We ran r2SCAN on r2SCAN+rVV10 geometries on a surface Co atom (bonded to 9 Co, and to C and Ga of the adsorbate; 0.2 Å above the adsorbate-free surface's top heavy atom) beside intact adsorbed GaMe3 on bare Co(0001) (coverage 1.19 per nm²) (remark: at best metastable, as a reacted form is lower) and found that its Bader charge of Co (ground state) is 0.08 e, its Bader charge of Co (with the core hole, counting its charge) is -0.01 e, its local spin moment of Co (ground state) is 1.77 μB and its local spin moment of Co (with the core hole) is 0.48 μB.